Simulation summary

Al(C2H5)3 adsorbed on Al-terminated Al3Ta(110) precovered with 7.2 CH3 per nm² (1.4 nm² cell) was studied in rev-vdW-DF2 (remark: this method missed its lab check on clean surfaces; it may split as it lands; an adsorbed state may be short-lived; the layer has a lower arrangement that the search missed; it binds differently on the clean surface), where its change in adsorption energy relative to the clean surface (positive = weaker binding) equals 0.76 eV.
Within HSE06, O_i near the a-Al₂O₃/a-InGaZn₄O₇ interface (6.7 Å into the amorphous InGaZn4O7 from interface 1, bonded to 2 O at charge +2, bonded to 1 Ga + 1 In + 2 Zn at charge -2) (remark: one site in one model; the glass itself may hold the carrier; this method missed its lab check; includes rebonding) is found to have a 1D configuration coordinate offset ΔQ, charge states +2/0 of 17.7 amu^½ Å.